Computed values

## a bilayer of boron phosphide on WSSe (Se-W-S from the bottom) with its upper layer shifted 5/12 of the cell's long diagonal from AbA Ac stacking, sites lettered from the bottom, anions in capitals, strained to a common lattice, AbA Ba is at 1/3
r2SCAN+rVV10 results
remark: not checked against measurements
relative stacking energy (reference: AbA Ba): 0.28 meV per unit cell
perpendicular distance between facing atomic planes of neighbouring layers: 3.547 Å
electrostatic potential of the top vacuum region relative to the bottom one: -648.4 mV